First-principles data

alpha-quartz germanium dioxide(0001) surface (P3_221), 7.6 Å slab by PBE0@PBE → electron affinity 4.67 eV
Sn2SSe3 (P21/m), sheet, 1 layer by r²SCAN+D3(BJ) → electron affinity 5.20 eV
WSSe (R3m), sheet, 1 ML by DFT (LDA) (remark: doubtful) → electron affinity 3.60 eV
Ga3Te2Se (Cm), sheet, 1 ML by PBE0@PBE (remark: doubtful) → electron affinity 2.87 eV
gamma-TaNO(110) surface, 3.7 Å slab by DFT-PBEsol → electron affinity 4.11 eV
ordered InSe0.5S0.5 (P-3m1), sheet, 2 ML by PBE+D3(BJ)-ATM → electron affinity 4.55 eV
beta-gallium selenide (P6_3/mmc), sheet, 3 ML by PBE+D3(BJ) → electron affinity 4.02 eV; vs measured: GaSe (phase not stated): electron affinity = 3.35 eV
1T-hafnium disulfide (P-3m1), sheet, 1 ML by PBE0@PBE → electron affinity 4.44 eV
WZ aluminum arsenide(11-20) surface, 4.0 Å slab by HSE06@PBE → electron affinity 3.40 eV; vs measured: AlAs (F-43m): electron affinity = 3.5 eV (300 K)
ordered W0.5Mo0.5Se2 (C2/m), sheet, 1 ML by DFT (LDA) → electron affinity 3.92 eV
molybdenum diselenide, sheet by r²SCAN+rVV10 → electron affinity 4.01 eV
cadmium iodide, S incorporated on the I sublattice (SI) in a sheet, +1% in-plane biaxial strain, 7.14% S doping by DFT (LDA) → electron affinity 6.37 eV
germanium telluride, (11-20) film, ca. 10 Å thick by DFT-PBEsol → electron affinity 4.25 eV
cadmium telluride(110) surface, 7.0 Å slab by DFT-PBE → electron affinity 3.81 eV; vs measured: CdTe (F-43m): electron affinity = 4.28 eV (p-type)
galena (lead sulfide) (Fm-3m), (001) facet, 15.0 Å slab by DFT-r2SCAN → electron affinity 3.36 eV; vs measured: PbS (Fm-3m): electron affinity = 4.6 eV (300 K)
Sr2PdO3, (001) film, ca. 13 Å thick by optB88-vdW → electron affinity 2.46 eV
Al3As2Sb(100) surface (Imm2), 6.2 Å slab by PBEsol+D3(BJ) → electron affinity 5.01 eV
boron nitride (P-6m2), sheet, 3 ML by HSE06@PBE → electron affinity 0.84 eV; vs measured: BN (cubic, F-43m): electron affinity = -0.3 eV
PbCl2-type barium iodide(010) surface, 10.9 Å slab by HSE06@PBE → electron affinity 2.24 eV
α-PbO (P4/nmm), sheet, 1 layer by r²SCAN+rVV10 → electron affinity 1.78 eV
ordered SnS1.5Se0.5 (C2/m), sheet, 2 ML by TPSS → electron affinity 5.19 eV
ordered GaTe0.5Se0.5 (P-3m1), sheet, 3 ML by r²SCAN+D3(BJ) (remark: doubtful) → electron affinity 3.86 eV
magnesium silicon nitride(11-20) surface (P3m1), 7.7 Å slab by DFT-PBEsol → electron affinity 3.08 eV
Li2PdO2(010) surface (Immm), 5.7 Å slab by DFT-r2SCAN → electron affinity 2.86 eV